Calculated properties

Compound  Space group  System  Functional  Remark  Result
Rb<sub>2</sub>TeO<sub>3</sub>  P321  +1.5% (0001) biaxial strain  HSE06+BSE  -  E<sub>b</sub> (lowest direct exciton) 1.857 eV; photon energy of the first optically allowed exciton resonance 3.388 eV; refractive index at 589 nm including excitonic effects 1.819
BaHfN<sub>2</sub>O<sub>8</sub>  C2/m  -  G0W0+BSE  -  E<sub>b</sub> (lowest direct exciton) 1.263 eV; photon energy of the first optically allowed exciton resonance 5.218 eV; refractive index at 589 nm including excitonic effects 1.793
KSr2O6I  R-3  +1.5% biaxial strain in the (11-20) plane  HSE06+BSE  doubtful: the cells may differ in a second way, such as a distortion that only some of them made, so their differences needn't come from the stated change  E<sub>b</sub> (lowest direct exciton) 1.830 eV; photon energy of the first optically allowed exciton resonance 4.136 eV
TlInSeCl<sub>6</sub>  I-4  -  G0W0+BSE  -  E<sub>b</sub> (lowest direct exciton) 0.462 eV; refractive index at 589 nm including excitonic effects 2.275